Relaxed structures from a DFT study of these cases:
- C on O's site with added H near the interface of amorphous Al2O3 on amorphous In3GaZn2O8
- C on O's site near the interface of amorphous Al2O3 on amorphous In3GaZn2O8

They can include metastable forms and reference structures, such as a clean host or a free molecule. Learned potentials proposed many of the starting structures, and made any amorphous part.

A periodic cell (Al52CGa10In30O157Zn20, charge +2), relaxed in r2SCAN:
270
Lattice="11 0 0 0 11 0 0 0 26.1985" pbc="T T T"
O 0.361 10.116 0.225
O 7.559 9.45 0.271
In 8.245 3.474 0.417
In 2.544 3.755 0.625
O 5.565 7.126 0.602
Zn 3.581 0.372 0.801
Zn 6.936 0.201 0.855
O 9.289 5.143 0.949
Ga 5.735 5.239 1.052
In 3.508 7.465 1.107
In 9.427 9.163 1.118
O 5.986 3.166 1.18
O 1.374 7.769 1.183
O 3.86 5.217 1.417
In 0.126 6.066 1.42
Zn 0.053 2.472 1.625
O 3.292 9.699 1.743
O 9.194 2.231 1.752
O 3.295 2.07 1.918
Zn 1.36 9.765 1.964
O 1.063 3.995 2.292
O 9.461 7.485 2.377
O 5.858 0.106 2.468
O 0.871 0.834 2.595
Zn 8.48 5.731 2.636
O 8.853 10.56 2.607
O 6.56 5.631 2.739
In 5.309 2.117 2.824
O 4.027 7.282 3.167
Zn 4.12 5.205 3.404
Ga 10.328 0.161 3.535
Ga 2.346 1.592 3.479
In 4.351 9.531 3.537
Zn 8.89 2.764 3.561
O 0.599 6.54 3.599
O 0.212 9.475 3.584
O 7.168 2.007 3.924
O 9.46 4.554 3.989
Ga 10.204 7.749 4.081
O 4.702 3.558 4.228
Zn 2.356 7.168 4.239
In 7.299 10.759 4.185
O 3.639 0.477 4.255
In 0.656 4.473 4.321
O 6.179 8.995 4.287
In 6.409 6.932 4.516
O 10.068 1.562 4.669
O 2.648 5.34 4.813
O 1.785 2.613 4.91
O 8.539 7.183 4.973
O 2.982 8.788 5.144
Zn 1.197 9.52 5.278
In 6.354 2.925 5.61
O 8.887 10.258 5.608
O 6.848 5.027 5.67
O 10.885 8.122 5.837
Zn 4.361 0.568 6.036
O 6.422 0.617 6.031
In 8.953 5.085 6.001
In 3.185 3.913 6.122
O 5.147 6.972 6.221
O 0.093 4.829 6.344
Zn 1.216 1.607 6.527
In 9.203 1.097 6.557
O 4.553 2.433 6.64
O 8.208 3.015 6.746
In 8.912 8.48 6.793
O 1.338 10.678 6.76
Zn 0.404 6.599 7.01
In 3.891 8.339 7.04
Zn 5.824 5.531 7.265
O 9.346 6.504 7.572
O 4.372 10.384 7.601
O 10.732 1.742 7.737
O 2.104 2.953 7.719
O 1.809 7.786 7.794
O 7.145 8.86 7.861
O 4.14 4.777 8.047
In 6.485 10.875 8.024
Ga 0.929 9.497 8.079
O 8.353 0.737 8.542
O 10.2 9.112 8.583
In 3.968 2.629 8.682
In 7.68 2.909 8.788
O 6.788 4.904 8.889
O 5.888 1.785 9.001
In 0.36 3.211 8.989
Zn 8.524 5.814 9.133
O 4.337 8.113 9.139
O 9.446 4.082 9.558
Zn 2.181 7.603 9.746
In 6.499 8.195 9.7
O 1.805 9.737 9.717
In 3.979 10.19 9.783
O 3.231 1.157 9.967
In 4.686 5.382 9.971
Ga 10.094 8.21 10.228
O 8.441 7.353 10.347
O 6.194 10.226 10.295
Zn 1.446 0.512 10.409
O 1.661 3.935 10.429
In 9.12 0.456 10.45
O 10.864 1.584 10.646
O 0.428 7.018 10.583
O 4.493 3.426 10.754
O 7.839 2.14 10.941
Zn 5.837 1.91 10.982
O 3.087 6.447 11.025
O 5.875 6.667 11.004
O 9.848 9.7 11.337
Ga 2.853 2.985 11.559
In 8.95 3.764 11.582
In 1.334 5.506 11.846
O 3.915 9.705 11.882
O 1.969 1.424 12.233
Zn 7.712 6.97 12.181
In 4.364 7.673 12.234
Zn 5.9 10.285 12.456
O 10.719 3.672 12.572
O 7.846 5.077 12.642
O 5.288 1.196 12.714
Ga 0.197 1.839 12.697
O 6.297 8.398 12.761
O 2.688 4.169 12.962
O 9.752 0.682 13.061
Ga 9.675 9.745 13.224
In 3.22 0.104 13.409
O 8.829 8.117 13.455
O 0.53 5.81 13.755
Zn 4.075 4.949 14.012
O 3.783 6.921 14.001
O 5.738 3.955 14.148
O 1.206 8.628 14.117
Ga 5.962 2.111 14.187
O 7.787 2.492 14.344
Al 7.569 4.35 14.252
Al 0.013 4.171 14.379
O 0.494 2.362 14.524
O 6.47 10.426 14.586
In 7.103 8.423 14.674
C 1.887 9.533 14.778
O 9.35 4.515 14.914
Al 0.737 7.051 14.932
O 9.734 10.09 15.063
In 9.214 1.157 15.215
O 7.303 5.768 15.408
O 2.926 9.078 15.612
Al 3.684 7.356 15.797
O 5.297 1.533 15.861
O 10.206 7.211 15.865
Al 9.016 5.871 16.005
O 5.605 7.594 16.019
O 0.729 4.308 16.133
O 4.096 5.569 16.075
O 1.971 6.696 16.073
Al 6.187 0.009 16.217
Al 1.191 2.508 16.215
O 2.965 3.286 16.274
Al 9.788 8.911 16.371
Al 5.802 5.759 16.465
Al 1.774 10.341 16.536
Al 2.39 4.99 16.567
O 8.082 8.475 16.663
O 7.821 0.411 16.781
O 1.909 1.02 16.838
O 10.36 2.076 16.789
Al 4.532 2.779 16.923
O 0.282 9.554 17.145
O 5.769 4.065 17.239
O 5.469 9.798 17.33
O 8.872 5.004 17.543
Al 6.539 8.229 17.518
Al 9.55 3.365 17.602
O 3.793 7.685 17.848
O 7.922 2.765 18.024
O 6.64 6.319 18.028
Al 7.207 4.389 18.22
O 2.607 10.173 18.199
Al 7.858 1.073 18.41
O 4.19 1.918 18.421
O 2.357 5.197 18.353
Al 4.116 9.316 18.375
Al 2.504 1.115 18.722
O 1.392 2.575 18.811
Al 2.677 6.839 18.922
Al 0.82 9.526 18.865
O 6.421 0.469 19.218
O 1.321 7.89 19.248
O 10.165 3.429 19.277
Al 1.164 4.294 19.34
O 6.791 8.5 19.267
O 9.322 0.793 19.391
O 10.165 9.031 19.462
O 0.828 0.185 19.589
Al 10.883 1.781 19.571
O 0.033 5.651 19.569
Al 7.2 6.778 19.744
Al 5.034 1.47 19.977
O 7.501 4.684 19.954
Al 10.656 7.358 20.016
Al 9.407 4.984 20.078
O 8.914 6.753 20.061
O 4.495 9.298 20.159
O 3.321 0.828 20.405
Al 6.34 9.925 20.368
Al 9.438 10.31 20.371
O 3.437 6.664 20.515
O 5.917 6.344 20.898
O 5.874 2.771 20.967
O 1.899 4.239 20.995
O 7.928 10.175 21.146
O 0.433 1.895 21.302
Al 4.797 7.708 21.301
O 5.505 0.302 21.432
Al 6.099 4.585 21.358
Al 3.749 10.425 21.524
Al 0.935 0.184 21.552
O 2.022 9.781 21.56
Al 2.97 5.472 21.717
O 0.108 7.367 21.728
O 9.787 4.63 21.768
O 10.381 10.425 21.821
O 6.148 8.729 21.972
Al 1.378 3.032 22.187
O 4.379 4.532 22.246
Al 6.447 1.605 22.312
Al 1.669 8.127 22.449
O 3.602 8.245 22.57
O 8.129 2.159 22.664
Al 0.13 5.714 22.652
Al 7.518 9.499 22.729
O 1.911 6.287 22.848
Al 8.709 3.88 22.944
O 7.157 4.774 22.852
O 2.795 2.362 23.024
O 0.669 4.025 23.386
O 3.938 10.844 23.352
O 1.014 0.436 23.464
O 8.963 8.836 23.526
Al 10.411 9.963 23.506
O 7.006 0.027 23.615
Al 4.151 3.359 23.551
O 5.579 2.325 23.713
Al 2.647 0.841 23.939
O 0.737 8.807 23.902
O 10.026 5.852 24.036
O 5.006 6.414 24.043
Al 4.139 7.878 24.21
Al 8.469 1.406 24.285
Al 6.54 5.715 24.253
Al 5.383 10.76 24.397
Al 9.276 7.334 24.522
O 9.807 0.296 24.607
O 9.261 3.315 24.573
O 5.406 9.046 24.806
O 7.563 7.05 24.868
Al 10.943 4.019 24.984
O 4.008 3.368 25.319
O 2.821 8.06 25.349
Al 0.487 0.685 25.395
O 2.304 0.711 25.613
Al 5.667 2.549 25.633
O 6.564 4.556 25.587
O 7.43 1.731 25.695
Al 1.029 8.44 25.667
Al 6.56 8.172 25.841
O 5.154 0.729 25.863
O 0.372 2.422 25.861
O 10.268 7.821 25.879
O 1.037 5.011 25.988

A periodic cell (Al52CGa10In30O157Zn20, charge +4), relaxed in r2SCAN:
270
Lattice="11 0 0 0 11 0 0 0 26.1985" pbc="T T T"
O 0.368 10.036 0.25
O 7.583 9.448 0.3
In 8.271 3.457 0.523
In 2.601 3.763 0.662
O 5.598 7.136 0.682
Zn 3.633 0.341 0.827
Zn 6.964 0.201 0.871
O 9.27 5.121 1.104
Ga 5.782 5.247 1.086
In 3.531 7.454 1.132
In 9.448 9.118 1.127
O 6.028 3.167 1.217
O 1.385 7.703 1.201
O 3.901 5.22 1.442
In 0.13 6.016 1.448
Zn 0.115 2.466 1.639
O 9.27 2.209 1.833
O 3.314 9.665 1.773
O 3.329 2.062 1.921
Zn 1.382 9.706 1.972
O 1.095 4.01 2.319
O 9.493 7.468 2.408
O 5.873 0.092 2.496
O 0.887 0.811 2.59
O 8.882 10.524 2.653
In 5.344 2.104 2.839
O 6.561 5.601 2.818
Zn 8.487 5.741 2.767
O 4.051 7.269 3.213
Zn 4.159 5.203 3.412
Ga 10.367 0.153 3.538
Ga 2.349 1.589 3.453
O 0.223 9.446 3.586
In 4.381 9.532 3.565
Zn 8.994 2.716 3.653
O 0.607 6.523 3.688
O 7.23 2.009 3.906
O 9.536 4.513 4.137
Ga 10.207 7.742 4.115
In 7.334 10.746 4.196
O 3.597 0.468 4.261
O 4.719 3.537 4.253
Zn 2.386 7.167 4.28
O 6.194 8.986 4.34
In 0.7 4.471 4.382
In 6.375 6.924 4.562
O 10.136 1.478 4.783
O 2.662 5.339 4.843
O 1.8 2.623 4.881
O 8.521 7.141 4.976
O 3.027 8.79 5.194
Zn 1.241 9.477 5.235
In 6.451 2.882 5.612
O 6.817 4.985 5.752
O 8.788 10.257 5.752
O 6.316 0.605 5.931
O 10.857 8.123 5.878
Zn 4.309 0.654 6.012
In 3.325 3.88 6.038
In 8.907 5.039 6.086
O 5.18 6.983 6.318
Zn 1.281 1.577 6.5
O 0.108 4.767 6.611
In 9.389 1.01 6.733
O 4.691 2.482 6.726
O 1.075 10.675 6.67
O 8.282 2.931 6.801
In 8.803 8.447 6.821
Zn 0.334 6.641 7.058
In 3.949 8.388 7.101
Zn 5.772 5.482 7.338
O 2.179 2.981 7.558
O 9.228 6.484 7.581
O 4.274 10.489 7.597
O 1.834 7.786 7.77
O 7.008 8.914 7.927
In 6.453 10.928 7.892
O 10.931 1.705 7.988
Ga 0.809 9.412 7.977
O 4.099 4.826 8.173
In 0.38 3.695 8.542
O 10.113 8.988 8.534
O 8.318 0.715 8.585
In 3.95 2.683 8.71
In 7.626 2.796 8.841
O 6.729 4.77 8.963
O 5.737 1.556 9.147
Zn 8.406 5.801 9.171
O 4.248 8.366 9.265
O 9.425 4.104 9.423
Zn 0.877 0.857 9.627
O 1.543 9.985 9.56
Zn 2.269 7.466 9.652
In 3.591 10.401 9.675
O 2.822 1.375 9.932
In 6.578 8.405 9.861
In 4.791 5.273 10.108
Ga 10.131 8.163 10.229
O 1.589 3.943 10.264
O 0.491 6.942 10.417
O 8.454 7.327 10.371
In 8.801 0.307 10.712
O 10.51 1.567 10.767
O 4.422 3.341 10.813
O 5.88 6.768 10.94
O 6.951 10.239 10.863
O 7.684 2.232 10.97
Zn 5.761 1.903 11.149
O 3.122 6.402 11.075
Ga 2.652 2.835 11.411
In 9.015 3.743 11.445
O 10.028 9.593 11.371
O 4.071 9.867 11.668
In 1.28 5.443 11.761
In 4.3 7.787 12.087
Zn 7.655 6.9 12.192
O 1.858 1.389 12.393
O 10.783 3.756 12.426
O 7.801 4.987 12.539
Ga 0.015 1.724 12.576
Zn 6.037 10.266 12.615
O 5.095 1.131 12.884
O 2.578 4.055 12.873
O 6.112 8.257 12.934
O 9.473 0.556 12.982
Ga 9.656 9.645 13.191
In 3.077 10.974 13.231
O 8.739 8.056 13.443
O 0.539 5.884 13.688
O 3.35 7.918 14.004
O 5.722 3.862 14.139
Zn 3.859 4.22 14.221
Al 10.946 4.225 14.206
Al 7.552 4.325 14.177
O 1.209 8.724 14.203
Ga 5.98 2.026 14.263
C 2.547 9.024 14.293
O 10.992 2.322 14.379
O 7.777 2.478 14.382
O 6.555 10.43 14.615
In 7.102 8.369 14.72
O 9.328 4.591 14.81
Al 0.733 7.109 14.894
O 9.772 10.046 15.02
In 9.196 1.104 15.139
O 7.27 5.795 15.326
O 1.858 0.881 15.731
O 2.911 9.238 15.675
O 0.869 4.187 15.848
O 4.087 5.69 15.752
Al 0.986 2.367 15.902
Al 8.992 5.899 15.937
O 10.209 7.226 15.852
Al 3.645 7.486 15.934
O 5.365 1.484 15.966
O 3.188 3.337 16.113
O 1.953 6.718 16.066
O 5.565 7.623 16.06
Al 6.27 10.978 16.266
Al 2.412 4.976 16.445
Al 5.776 5.78 16.366
Al 9.804 8.923 16.357
Al 1.821 10.377 16.477
O 8.097 8.47 16.675
O 7.905 0.383 16.812
O 10.394 2.041 16.804
Al 4.608 2.759 16.978
O 0.326 9.64 17.104
O 5.756 4.129 17.2
O 5.523 9.79 17.361
O 8.891 4.978 17.456
Al 9.543 3.33 17.584
Al 6.563 8.216 17.553
O 3.704 7.787 17.836
O 7.918 2.774 18.04
O 6.656 6.329 17.989
O 2.728 10.513 18.059
Al 7.218 4.435 18.177
O 2.361 5.186 18.244
Al 7.9 1.076 18.428
Al 4.113 9.424 18.362
O 4.23 1.986 18.526
O 1.466 2.487 18.721
Al 0.727 9.57 18.839
Al 2.62 6.845 18.884
Al 2.625 1.157 19.003
O 6.459 0.478 19.226
O 10.278 3.444 19.21
O 1.32 7.974 19.204
Al 1.187 4.263 19.276
O 6.799 8.48 19.299
O 9.371 0.808 19.413
O 10.122 9.06 19.432
O 0.103 5.679 19.534
O 0.904 0.164 19.619
Al 10.938 1.761 19.552
Al 7.224 6.75 19.743
O 7.538 4.722 19.913
Al 9.458 4.992 20.04
O 8.953 6.753 20.018
Al 10.666 7.38 19.996
Al 5.144 1.504 20.062
O 4.484 9.348 20.141
Al 6.36 9.927 20.377
Al 9.444 10.326 20.408
O 3.425 6.663 20.456
O 3.397 0.892 20.568
O 1.941 4.199 20.934
O 5.926 6.34 20.894
O 5.976 2.787 21.029
O 7.941 10.169 21.169
O 0.5 1.885 21.276
Al 4.796 7.705 21.264
Al 6.145 4.595 21.395
O 5.579 0.318 21.459
Al 0.966 0.177 21.629
O 2.077 9.794 21.609
Al 3.813 10.427 21.596
O 9.851 4.594 21.698
Al 2.981 5.461 21.671
O 0.12 7.402 21.702
O 10.41 10.412 21.844
O 6.121 8.746 21.963
Al 1.413 3.037 22.181
O 4.398 4.549 22.239
Al 6.54 1.615 22.402
Al 1.683 8.128 22.449
Al 0.11 5.72 22.608
O 3.62 8.187 22.573
Al 7.487 9.511 22.748
O 8.201 2.238 22.76
O 1.891 6.257 22.798
O 7.199 4.824 22.88
Al 8.819 4.041 23.044
O 2.821 2.408 23.074
O 0.653 4.015 23.376
O 3.985 10.856 23.385
O 1.067 0.475 23.48
O 8.928 8.825 23.535
Al 10.373 9.915 23.521
O 7.002 0.034 23.626
Al 4.189 3.402 23.581
O 5.619 2.369 23.752
O 9.827 5.824 23.853
O 0.734 8.797 23.908
Al 2.701 0.869 23.968
O 4.989 6.361 24.136
Al 4.15 7.847 24.227
Al 6.548 5.709 24.297
Al 8.603 1.509 24.354
Al 5.415 10.75 24.441
Al 9.235 7.311 24.506
O 9.854 0.275 24.627
O 9.35 3.313 24.669
O 5.41 9.028 24.835
O 7.545 7.053 24.917
Al 0.071 3.831 25.014
Al 0.553 0.581 25.405
O 4.039 3.369 25.356
O 2.823 8.019 25.36
O 2.361 0.587 25.627
O 6.61 4.547 25.629
O 7.494 1.738 25.738
Al 5.717 2.566 25.652
Al 1.033 8.376 25.671
O 5.207 0.735 25.899
O 0.472 2.31 25.894
O 10.277 7.735 25.854
Al 6.565 8.176 25.888
O 1.026 4.943 25.995

A periodic cell (Al52CGa10In30O157Zn20, charge +2), relaxed in r2SCAN:
270
Lattice="11 0 0 0 11 0 0 0 26.1985" pbc="T T T"
O 0.372 10.107 0.232
O 7.575 9.443 0.29
In 8.269 3.456 0.43
In 2.561 3.777 0.607
O 5.6 7.135 0.625
Zn 3.581 0.387 0.806
Zn 6.915 0.18 0.862
O 9.306 5.121 1.009
Ga 5.765 5.244 1.046
In 3.542 7.489 1.109
In 9.442 9.166 1.141
O 6 3.169 1.185
O 1.401 7.758 1.198
O 3.882 5.24 1.393
In 0.144 6.064 1.445
Zn 0.072 2.53 1.615
O 9.226 2.253 1.806
O 3.304 9.713 1.755
O 3.305 2.104 1.899
Zn 1.372 9.762 1.96
O 1.08 4.044 2.313
O 9.472 7.482 2.397
O 5.858 0.126 2.489
O 0.867 0.862 2.574
O 8.872 10.57 2.639
Zn 8.494 5.732 2.674
In 5.319 2.136 2.831
O 6.575 5.627 2.752
O 4.056 7.306 3.181
Ga 2.328 1.643 3.44
Zn 4.124 5.235 3.36
Ga 10.356 0.194 3.537
In 4.379 9.584 3.543
Zn 8.961 2.769 3.623
O 0.209 9.486 3.567
O 0.602 6.569 3.665
O 7.207 2.042 3.891
O 9.521 4.568 4.09
Ga 10.186 7.769 4.104
O 3.606 0.527 4.229
O 4.717 3.6 4.212
In 7.333 10.788 4.199
Zn 2.387 7.22 4.261
O 6.206 9.018 4.271
In 0.688 4.508 4.369
In 6.38 6.958 4.501
O 10.113 1.545 4.745
O 2.652 5.388 4.79
O 1.794 2.665 4.875
O 8.511 7.201 4.977
O 3.029 8.843 5.172
Zn 1.228 9.5 5.229
In 6.452 2.921 5.6
O 6.818 5.033 5.678
O 8.834 10.303 5.706
O 6.332 0.623 5.935
O 10.851 8.162 5.852
Zn 4.318 0.661 5.994
In 3.336 3.964 6.014
In 8.903 5.111 6.05
O 5.182 7.064 6.261
Zn 1.327 1.621 6.532
O 4.668 2.504 6.639
O 0.102 4.834 6.56
O 1.065 10.725 6.646
In 9.418 1.064 6.708
O 8.305 3.002 6.748
In 8.801 8.51 6.821
Zn 0.325 6.706 7.061
In 3.968 8.462 7.105
Zn 5.816 5.58 7.275
O 2.182 3.071 7.528
O 9.246 6.54 7.566
O 4.269 10.551 7.606
O 1.824 7.868 7.762
O 7.018 8.954 7.92
In 6.45 10.972 7.928
O 10.948 1.745 7.989
O 4.12 4.874 8.026
Ga 0.812 9.507 7.994
O 8.336 0.777 8.528
In 0.373 3.747 8.498
O 10.117 9.055 8.538
In 3.984 2.72 8.628
In 7.665 2.887 8.796
O 6.746 4.858 8.87
O 5.805 1.697 9.059
Zn 8.414 5.87 9.17
O 4.304 8.447 9.254
O 9.442 4.177 9.397
O 1.544 10.007 9.599
Zn 2.177 7.583 9.661
Zn 0.9 0.915 9.761
O 2.864 1.405 9.803
In 3.6 10.424 9.779
In 6.551 8.443 9.874
In 4.734 5.374 9.977
O 1.508 4.016 10.241
Ga 10.107 8.253 10.255
O 8.445 7.399 10.355
O 0.449 7.032 10.493
In 8.765 0.372 10.652
O 4.4 3.433 10.685
O 6.882 10.352 10.73
O 10.448 1.619 10.798
O 7.718 2.313 10.911
O 3.1 6.472 10.924
O 5.883 6.753 10.903
Zn 5.795 2.05 11.07
Ga 2.636 2.904 11.318
In 9.139 3.722 11.425
O 9.942 9.685 11.396
In 1.346 5.512 11.787
O 3.999 9.871 11.802
O 1.835 1.394 12.122
In 4.332 7.779 12.11
Zn 7.712 6.913 12.177
O 10.807 3.662 12.549
O 7.946 5.014 12.525
Zn 6.003 10.334 12.565
Ga 0.096 1.743 12.654
O 5.281 1.237 12.754
O 2.642 4.086 12.774
O 6.247 8.349 12.777
O 9.59 0.638 13.121
Ga 9.643 9.706 13.241
In 3.181 0.293 13.381
O 8.809 8.068 13.471
Zn 4.11 4.798 13.744
O 0.572 5.832 13.712
O 3.83 6.737 13.76
O 5.793 3.943 14.029
Ga 5.992 2.115 14.221
Al 7.644 4.324 14.152
Al 0.052 4.161 14.303
O 1.308 8.596 14.303
O 7.8 2.489 14.422
O 0.423 2.286 14.512
O 6.547 10.395 14.576
In 7.09 8.348 14.665
O 9.4 4.521 14.836
Al 0.758 6.994 14.97
C 2.115 9.337 15.029
O 9.822 10.036 15.078
In 9.225 1.126 15.228
O 3.316 8.929 15.293
O 7.328 5.696 15.369
Al 3.783 7.191 15.5
O 5.327 1.492 15.881
O 4.14 5.456 15.915
O 10.227 7.148 15.912
O 0.811 4.328 16.011
Al 9.033 5.793 15.99
O 2.082 6.691 16.04
O 5.601 7.494 15.96
Al 1.155 2.522 16.172
Al 6.217 10.958 16.203
O 2.964 3.215 16.294
Al 5.82 5.667 16.404
Al 9.748 8.849 16.375
Al 2.464 4.955 16.512
Al 1.587 10.411 16.565
O 8.043 8.413 16.654
O 7.848 0.343 16.795
O 10.346 2.105 16.801
O 1.798 1.054 16.916
Al 4.524 2.709 16.939
O 5.731 4.017 17.243
O 0.181 9.556 17.213
O 5.483 9.75 17.302
O 8.842 4.91 17.52
Al 6.475 8.145 17.509
Al 9.457 3.27 17.68
O 6.639 6.253 18.002
O 3.949 7.628 17.956
O 7.824 2.687 18.053
O 2.575 10.111 18.126
Al 7.165 4.342 18.226
O 2.44 5.172 18.32
Al 4.115 9.296 18.341
Al 7.838 0.993 18.427
O 4.157 1.865 18.443
Al 2.457 1.104 18.755
O 1.358 2.583 18.897
Al 2.758 6.813 18.916
Al 0.831 9.468 18.894
O 6.394 0.406 19.23
O 1.339 7.81 19.199
O 6.796 8.444 19.262
O 9.318 0.715 19.392
O 10.004 3.318 19.357
Al 1.3 4.296 19.362
O 10.207 8.961 19.535
O 0.843 0.162 19.597
Al 10.85 1.761 19.62
O 0.058 5.535 19.559
Al 7.215 6.722 19.721
Al 5.017 1.419 19.991
O 7.478 4.65 19.96
O 8.943 6.675 20.017
Al 10.69 7.267 19.994
Al 9.413 4.903 20.095
O 4.495 9.288 20.156
O 3.301 0.784 20.433
Al 6.339 9.872 20.364
Al 9.442 10.248 20.387
O 3.43 6.636 20.555
O 5.924 6.319 20.893
O 5.857 2.738 20.973
O 1.958 4.222 21.033
O 7.925 10.131 21.151
O 0.436 1.862 21.341
Al 4.805 7.686 21.282
Al 6.104 4.561 21.355
O 5.505 0.269 21.456
Al 3.749 10.371 21.54
Al 0.943 0.15 21.554
O 2.01 9.732 21.559
O 0.146 7.291 21.709
O 9.782 4.618 21.805
Al 3 5.463 21.778
O 10.379 10.413 21.836
O 6.15 8.696 21.983
Al 1.396 3.006 22.198
Al 6.446 1.583 22.302
O 4.406 4.512 22.284
Al 1.677 8.089 22.456
O 3.619 8.24 22.567
O 8.127 2.126 22.675
Al 0.15 5.684 22.67
Al 7.526 9.463 22.736
O 7.156 4.748 22.858
O 1.935 6.27 22.905
O 2.803 2.326 23.042
Al 8.699 3.841 22.953
O 0.688 4.004 23.393
O 3.934 10.81 23.373
O 1.016 0.382 23.486
O 8.98 8.818 23.537
Al 10.431 9.954 23.519
Al 4.167 3.316 23.558
O 7.032 10.997 23.637
O 5.59 2.275 23.727
O 0.731 8.761 23.907
Al 2.645 0.808 23.953
O 10.084 5.844 24.082
O 5.02 6.416 24.073
Al 4.157 7.885 24.21
Al 8.438 1.342 24.287
Al 6.552 5.704 24.252
Al 5.393 10.756 24.4
Al 9.306 7.322 24.539
O 9.808 0.28 24.626
O 9.255 3.327 24.588
O 5.43 9.042 24.814
O 7.588 7.034 24.871
Al 10.934 4.043 24.978
O 4.032 3.36 25.323
Al 0.482 0.689 25.41
O 2.843 8.081 25.358
O 2.3 0.725 25.629
Al 5.683 2.539 25.646
O 6.589 4.551 25.594
O 7.442 1.714 25.717
Al 1.041 8.424 25.675
Al 6.588 8.164 25.839
O 5.164 0.716 25.877
O 0.361 2.431 25.861
O 10.278 7.811 25.913
O 1.043 5.013 25.996
